Calculated properties

Calculations on Cd6S5Se [C222, No. 21] with PET-OMat-S (machine-learned potential) yield a formation energy of -0.64 eV per atom.